{"compound": "a free-standing (011) film of 8 cation layers cut from monoclinic (P21/c) HfO2", "system": "with 3 HF taken up on each face per 37 Å² cell", "method": "r²SCAN on r²SCAN+rVV10 geometries", "remark": "not checked against measurements; sensitive to the arrangement of H", "size of the vacuum-level shift from one face to the other [eV]": 0.00}
{"compound": "a free-standing (010) film of 6 cation layers cut from polar orthorhombic (Pca21) ZrO2", "system": "polar axis c, with 1 × (O replaced by NH) on each face per 27 Å² cell", "method": "LDA on r²SCAN+rVV10 geometries", "remark": "not checked against measurements; sensitive to the arrangement of H", "size of the vacuum-level shift from one face to the other [eV]": 0.00}
{"compound": "slab model of the tetragonal Hf0.5Zr0.5O2 (101) surface (P42/nmc, free-standing, 2 cation layers)", "system": "indexed on a 3.6 × 3.6 × 5.2 Å cell, Hf and Zr in alternate planes, with 4 H2O taken up on each face per 45 Å² cell", "method": "r²SCAN on r²SCAN+rVV10 geometries", "remark": "not checked against measurements; sensitive to the arrangement of H", "size of the vacuum-level shift from one face to the other [eV]": 0.02}